DFT results

According to r²SCAN, the (001) TiHfO₄ surface (P2/c, No. 13) (film 5.1 angstroms in thickness) has an ionization potential of 6.34 eV.

According to HSE06@PBE, an ultrathin sheet of SnGeS₄ (P2/m, No. 10) (layer number N = 1) has an ionization potential of 7.06 eV.

As measured, InCuS2 (I-42d) has an ionisation energy of 5.05 eV. According to GGA-PBEsol, the (110) chalcopyrite InCuS₂ surface (I4̄2d, No. 122) (film 5.9 angstroms in thickness) has an ionization potential of 5.11 eV.

According to revPBE+D3(BJ), the (010) Sn₃PbO₈ surface (Cmmm, No. 65) (film 10.4 angstroms in thickness) has an ionization potential of 7.22 eV.

At the PBE+D3(BJ) level, an ultrathin sheet of Re₃S₄Cl (P1̄, No. 2) (2 layers thick) shows an ionization potential of 6.68 eV.

According to PBE+D3(BJ), a sheet of SnGeSe4 (P2/m) (1 layer) has an ionization potential of 5.72 eV.

As measured, PbS (Fm-3m) has an ionisation energy of 5 eV (photoemission threshold). At the GGA-PBEsol level, the (001) surface of galena (PbS) (Fm-3m) (5.9 Å film) shows an ionization potential of 4.44 eV.

At the GGA-PBE level, the (110) surface of ZnCdTe2 (I-42d) (8.9 Å film) shows an ionization potential of 5.23 eV.

According to GGA-PBEsol, the (112̄0) GaInO₃ surface (R3c, No. 161) (film 7.9 angstroms in thickness) has an ionization potential of 6.94 eV.

According to PW91, an ultrathin sheet of Cr₂Br₅Cl (remark: doubtful) has an ionization potential of 6.49 eV.

At the r²SCAN level, the (010) cryolite-type ScNa₃Cl₆ surface (film 10.8 angstroms in thickness) shows an ionization potential of 7.38 eV.

According to HSE06+D3(BJ), the (100) GaIn₂AsSb₂ surface (Imm2, No. 44) (film 8.9 angstroms in thickness) has an ionization potential of 4.99 eV.

At the PBE+D3(BJ) level, the (112̄0) rosiaite-type CaSb₂O₆ surface (film 5.3 angstroms in thickness) shows an ionization potential of 6.61 eV.

At the HSE level, S_{Se} (site 3 of 3) in a sheet of As₂Se₃ (substitution level 1/18) shows an ionization potential of 5.64 eV.

According to GGA-PBE, the (112̄0) Zn₂HgMgO₄ surface (P3m1, No. 156) (film 8.4 angstroms in thickness) has an ionization potential of 5.66 eV.

At the revPBE level, the (001) surface of GeSiN2O (P21) (4.8 Å film) shows an ionization potential of 6.23 eV.

According to LAK, the (001) thenardite-type Ag₂SO₄ surface (film 9.2 angstroms in thickness) has an ionization potential of 6.72 eV.

At the optB88-vdW level, the (112̄0) wurtzite MgSe surface (P6₃mc, No. 186) (film 6.3 angstroms in thickness) shows an ionization potential of 6.22 eV.

At the AM05 level, the (100) Zn₅S₂Se₂Te surface (I4̄m2, No. 119) (film 6.1 angstroms in thickness) shows an ionization potential of 5.06 eV.

According to DFT-LDA, the (001) surface of CaC2 (I4/mmm) (6.3 Å film) has an ionization potential of 5.98 eV.

At the DFT-LDA level, a sheet of orthorhombic PdS2 (Pbca) (1 layer) shows an ionization potential of 5.83 eV.

At the r2SCAN+D3(BJ) level, an ultrathin sheet of GaInS₂ (P3m1, No. 156) (3 layers thick) (remark: doubtful) shows an ionization potential of 5.96 eV.

At the DFT-LDA level, the (110) Cs₃BrI₂ surface (P4/mmm, No. 123) (film 12.5 angstroms in thickness) shows an ionization potential of 5.26 eV.

According to rVV10, the (110) surface of PbSn4Se5 (I4/mmm) (6.0 Å film) has an ionization potential of 4.02 eV.

At the PBE+D3 level, the (010) InLiSe₂ surface (Pna2₁, No. 33) (film 4.3 angstroms in thickness) shows an ionization potential of 6.15 eV.

According to GGA-PBEsol, the (110) zinc-blende BN surface (film 9.0 angstroms in thickness) has an ionization potential of 6.70 eV.

At the RPBE level, the (001) BiAsO₄ surface (I4₁/a, No. 88) (film 11.9 angstroms in thickness) shows an ionization potential of 7.19 eV.

At the GGA-PBE level, the (110) surface of InAl2N3 (Cmc21) (14.7 Å film) shows an ionization potential of 5.38 eV.

At the HSE06@PBE level, an ultrathin sheet of SnS₂ shows an ionization potential of 7.31 eV.

At the GGA-PBE level, the (112̄0) trigonal NbLiO₃ surface (film 10.3 angstroms in thickness) shows an ionization potential of 7.11 eV.

At the r²SCAN level, a sheet of WSeTe (remark: doubtful) shows an ionization potential of 5.50 eV.

According to HSE, the (100) Sc₄YN₅ surface (C2/m, No. 12) (film 9.4 angstroms in thickness) has an ionization potential of 4.25 eV.